Simulation summary

| Compound | Symmetry | Method | Remark | Result |
|---|---|---|---|---|
| rubidium yttrium selenide (RbYSe4) | P4/nbm | r²SCAN+rVV10 | - | heat of formation -1.37 eV per atom |
| intermetallic RhHgCd | I4/mmm | r²SCAN | - | density 10.98 g/cm3; decomposition energy ΔE_d (compound minus competing phases) 114 meV atom⁻¹; energy of cohesion 2.34 eV per atom; DOS(E_F) 0.38 per eV per atom |
| half-Heusler ErAuSn | - | HSE | 4f levels left out | computed E_g 0.19 eV |
| intermetallic Sc2TcAg | Fm-3m | r²SCAN | - | atomic volume 18.0 Å³ per atom |
| Bi3SnIF | P-3m1 | a learned potential, harmonic, on a structure that the potential relaxed and DFT didn't | - | minimum optical mode frequency at Γ from a machine-learning force field (MLFF, imaginary modes negative) -72 1/cm; MLIP highest zone-center phonon frequency without the non-analytical correction 245 1/cm; MLIP-predicted frequency of the softest cell-doubling mode (negative for an unstable mode) -93 1/cm; most negative phonon frequency (MLIP, 0 if no imaginary modes) -93 1/cm; highest phonon wavenumber calculated with a machine-learning force field 260 1/cm |
| RbAc2CuTeSe3 | Cmcm | r²SCAN | - | atomic volume 33.9 Å³ per atom |
| lanthanum iodide (LaI3) | P63/m | a learned potential, harmonic, on a structure that the potential relaxed and DFT didn't | - | minimum optical mode frequency at Γ from a machine-learning force field (MLFF, imaginary modes negative) 57 1/cm; MLIP highest zone-center phonon frequency without the non-analytical correction 128 1/cm; MLIP-predicted frequency of the softest cell-doubling mode (negative for an unstable mode) 22 1/cm; most negative phonon frequency (MLIP, 0 if no imaginary modes) 0 1/cm; highest phonon wavenumber calculated with a machine-learning force field 158 1/cm; first moment of the normalised phonon DOS from a machine-learned potential 89 1/cm |
| strontium mercury titanium oxide (Sr5Hg7Ti12O36) | P-1 | r²SCAN with independent particles and HSE06's gap, at long wavelengths | - | independent-particle birefringence Δn in the long-wavelength limit 0.047; n(0) (IPA) 2.43 |
| LiMgIrGe | F-43m | GGA-PBEsol | - | density 8.64 g/cm3; DOS(E_F) 0.44 per eV per atom |
| Rb4PdS | I41/amd | r²SCAN+rVV10, averaged at 300 K | - | direction-averaged hole mass 1.62 m_e |
| NaC3 | P-3m1 | r²SCAN | - | atomic volume 15.5 Å³ per atom |
| cesium magnesium indium phosphide (Cs2Mg4In2P3) | I4/mmm | DFT-LDA | - | atomic volume 28.0 Å³ per atom |
| SrAs2O6 | P-31m | HSE | - | heat of formation -1.82 eV per atom |
| intermetallic Cs6TlPb8 | R-3 | r²SCAN | - | atomic volume 50.6 Å³ per atom |
| Sc3BN | I4mm | r²SCAN | - | magnetic moment 0.00 μB/atom |
| RhSbAs | P21/c | r²SCAN | without LO-TO splitting | highest optical phonon frequency at Γ 273 1/cm |